Simulation summary

HSE06 hybrid DFT gives the (1 0 0) face of Sr<sub>2</sub>NF (strontium nitride fluoride) in #227 (terminated by Sr over NF, from the bulk band edges) a VBM depth below vacuum of 2.97 eV. r²SCAN with HSE06 band edges predicts that a P<sub>Si</sub> center in Cu2 S2 Si1 Te2 Zn1 in #5 has a (+/0) CTL above the VBM of 0.89 eV, a (+/0) CTL below the CBM of 0.89 eV, a (0/−) CTL above the VBM of 1.13 eV and a (0/−) CTL below the CBM of 0.65 eV. r2SCAN meta-GGA predicts that the (1 0 1) face of Fe5 O7 in #12 (terminated by O over O, O and Fe) has an outward shift δz of outer O atoms with respect to mid-slab of -0.25 Å. r2SCAN meta-GGA predicts that the (3 1 0) face of Cu1 O8 P2 Sr2 in #12 (terminated by 2 O over O) has a magnetic moment within the atomic spheres of the uppermost Cu atoms of 0.61 μB.